Calculated properties

La2Rh4Ga3Al (space group C222), Hg substituting for Ga (5-fold site), 1 in 9 | r2SCAN | length of lattice vector a: 6.135 Å | b: 6.165 Å | unit-cell parameter c: 10.06 Å | mean dopant–neighbour distance over the 5 closest atoms: 2.737 Å | ΔV/V (per-atom volumes): 1.133 %
NbTiCr2N4 (space group P1), substitutional S on the N site (site 5 of 8), 1-in-16 replacement | PBEsol | length of lattice vector a: 2.994 Å | b: 5.146 Å | unit-cell parameter c: 9.969 Å | mean dopant–neighbour distance over the 6 closest atoms: 2.381 Å | ΔV/V (per-atom volumes): 2.782 %
wurtzite-stannite ZnCu2SiSe4, substitutional Ga on the Cu site, 1-in-8 replacement | r2SCAN | length of lattice vector a: 7.749 Å | b: 6.857 Å | unit-cell parameter c: 6.489 Å | ΔV/V (per-atom volumes): 1.980 %
Zn3SSe2 (space group P31m), substitutional Fe on the Zn site (next to 4 Se), 1-in-18 replacement | r2SCAN | length of lattice vector a: 6.817 Å | unit-cell parameter c: 6.466 Å | mean dopant–neighbour distance over the 4 closest atoms: 2.435 Å | ΔV/V (per-atom volumes): 0.062 %
D022 Al3Ti, substitutional Ag on the Ti site, 1-in-16 replacement | r2SCAN | length of lattice vector a: 3.837 Å | unit-cell parameter c: 8.522 Å | mean dopant–neighbour distance over the 12 closest atoms: 2.864 Å | ΔV/V (per-atom volumes): 0.246 %
Sn2Ag6Sr (space group P4/mmm), substitutional Pd on the Ag site (14-fold site), 1-in-24 replacement | r2SCAN | length of lattice vector a: 4.711 Å | unit-cell parameter c: 8.932 Å | mean dopant–neighbour distance over the 14 closest atoms: 2.996 Å | ΔV/V (per-atom volumes): -0.373 %
Cr4MoNb (space group F-43m), substitutional vanadium on the Mo site, 1-in-4 replacement | r2SCAN | length of lattice vector a: 6.830 Å | mean dopant–neighbour distance over the 16 closest atoms: 2.850 Å | ΔV/V (per-atom volumes): -0.501 %
Zr4Sc (space group C2/m), substitutional Ti on the Zr site, 1-in-24 replacement | r2SCAN | length of lattice vector a: 10.15 Å | b: 4.503 Å | unit-cell parameter c: 7.184 Å | mean dopant–neighbour distance over the 12 closest atoms: 3.156 Å | ΔV/V (per-atom volumes): -0.883 %
Au2Ag (space group I4/mmm), Li substituting for Ag, 1 in 9 | r2SCAN | length of lattice vector a: 2.871 Å | unit-cell parameter c: 12.59 Å | mean dopant–neighbour distance over the 12 closest atoms: 2.864 Å | ΔV/V (per-atom volumes): -0.673 %
RhTiP (space group F-43m) | HSE06 | length of lattice vector a: 5.694 Å | density: 6.538 g/cm³ | average distance from each atom to its closest neighbor: 2.466 Å | mean interatomic distance between phosphorus and its 4 nearest neighbouring atoms: 2.466 Å
VTi2C (space group P6_3/mmc) | r2SCAN | length of lattice vector a: 2.957 Å | unit-cell parameter c: 14.03 Å | density: 4.961 g/cm³ | average distance from each atom to its closest neighbor: 2.287 Å | min. internuclear distance: 2.098 Å
ordered Cd0.5Hg0.5S (space group Pmc2_1) | HSE06 | length of lattice vector a: 4.183 Å | b: 7.230 Å | unit-cell parameter c: 6.808 Å | density: 6.083 g/cm³ | average distance from each atom to its closest neighbor: 2.551 Å | min. internuclear distance: 2.547 Å
IrRhZnAl (space group F-43m) | r2SCAN | length of lattice vector a: 5.974 Å | density: 12.07 g/cm³ | average distance from each atom to its closest neighbor: 2.587 Å | min. internuclear distance: 2.587 Å
TaSn2 (space group P3212), As substituting for Sn, 1 in 18 | r2SCAN | length of lattice vector a: 5.355 Å | unit-cell parameter c: 7.383 Å | mean dopant–neighbour distance over the 10 closest atoms: 2.957 Å | ΔV/V (per-atom volumes): -0.932 %
Al5GaP3As3 (space group Pm) | r2SCAN | length of lattice vector a: 6.820 Å | b: 3.941 Å | unit-cell parameter c: 9.650 Å
TaLiNa2S4 (space group P-42m), substitutional Zr on the Ta site, 1-in-4 replacement | r2SCAN | length of lattice vector a: 6.887 Å | unit-cell parameter c: 6.112 Å | mean dopant–neighbour distance over the 4 closest atoms: 2.394 Å | ΔV/V (per-atom volumes): 0.928 %